Computed values

At the r2SCAN level, a neutral interstitial C atom in CuNi4Co3 (space group P2/m) (32 atoms/cell) shows a DOS within ~0.4 eV of EF of 0.947 states/eV per atom, an electron spin polarization in an energy window around EF of -69.10 %, a net spin magnetisation per cell of 30.83 Bohr magnetons and a largest local spin magnetic moment μ_spin of 1.986 Bohr magnetons.
According to OFR2, Al8Pd4Sr (space group C2/m) has a DOS within ~0.4 eV of EF of 0.288 states/eV per atom.
At the MGGAC level, Al3Ga4MgBa2 (space group C222) shows a DOS within ~0.4 eV of EF of 0.273 states/eV per atom.
According to LDA, Nb-site Zr in 1T-niobium diselenide (space group P-3m1) (dopant: Zr, 25%) has a DOS within ~0.4 eV of EF of 0.561 states/eV per atom.